First-principles data

Hf4PtCd intermetallic (C2/m, monoclinic), (100) slab, 11.5 Å film / PBEsol / DOS within ~0.2 eV of E_F: 1.198 states/eV per atom
C5GeSi6 (Cm, monoclinic), sulfur replacing carbon (site 3 of 5), 1 in 15 / PBE+D3 / DOS within ~0.4 eV of E_F: 0.147 states/eV per atom
ordered Ge0.25Si0.75O2 (Immm, orthorhombic), iron replacing silicon (site 2 of 2), 1 in 9 / PBE / unit-cell edge length a: 5.525 angstrom / b: 6.065 angstrom / c-axis lattice parameter: 6.121 angstrom / average distance from the dopant site to its 6 nearest neighbors: 1.876 angstrom / lattice volume change on a per-atom basis: 1.022 %
ordered Ga0.5In0.5As0.5Sb0.5(11-20) surface (P3m1, trigonal), 6.5 Å film / HSE06 / EA: 4.16 eV
rutile O2Ti / PBEsol / static dielectric constant ε_0: 418.5 [observed: static permittivity 85 (rutile, ceramic, 99.5% O2Ti)]
Cd6S5Te (P3m1, trigonal), neutral lithium in an interstitial position, 36-atom cell, from the pure elements / PBE (remark: doubtful: it includes the strain energy of another functional's geometry) / E_form: -0.07 eV
TiTaRu2 (Fm-3m) / PBEsol (remark: doubtful) / DOS within ~0.2 eV of E_F: 0.827 states/eV per atom
CoCu4 (C2/m) / WC / calculated E_g: 0.00 eV
α-quartz GeO2(0001) surface, 5.7 Å film / r2SCAN+D3(BJ) / calculated minimum direct band gap: 2.416 eV [observed: bulk GeO2 (hexagonal, quartz type, P3121): band gap 6.6 eV]
Pb2Bi2Te5 (P-3m1), Al substituting for Pb, 1 in 8 / rev-vdW-DF2 / substitution energy: 0.28 eV
BiNbTe4 (Pmn21), (100) surface, 5.7 Å film / PET-OMAD-S (machine-learned potential) / surface energy per unit area: 0.40 J m⁻²
In2SeS (R3m), sheet, 1 layer / LDA (remark: doubtful) / E_vac − E_VBM: 6.47 eV
CuAl2-type AgIn2(101) surface, 11.1 Å film / r²SCAN (remark: doubtful: it includes the strain energy of another functional's geometry) / surface energy per unit area: 0.54 J m⁻²
CuPt-ordered In0.5Ga0.5As / LDA / formation enthalpy: -0.24 eV atom⁻¹
MgZn2O3 (magnesium zinc oxide) (Imm2, orthorhombic), (010) slab, 14.7 Å film / RPBE+U (remark: doubtful: it includes the strain energy of another functional's geometry) / surface energy per unit area: 0.79 J m⁻²
AuP2I (Pmma) / PET-OMAD-S (machine-learned potential) (remark: doubtful: it relaxed to a cell whose proportions differ from the given one's by over 8%) / max. Γ phonon freq. (computed cell): 508.3 cm⁻¹